Calculated properties

Compound, Space group, Method, Calculated band gap E_g [eV]
Al3BC3, P63/mmc, DFT-HSE06, 2.63
Na5Mn6P6, Cmm2, DFT-r2SCAN, 0.00
Cs3PdSb, I-43m, DFT-HSE06, 0.00
CaMoO3(SeO3), P2_1, r2SCAN+rVV10, 3.88
Cs2PbLa2S5, R3m, DFT-HSE06, 2.26
LiNiI3, P6_322, r2SCAN+rVV10, 1.40
Co8O(PO4)4Cl3, P1, DFT-HSE06, 2.63
Cs2TcI6, P-3m1, r2SCAN+rVV10, 1.21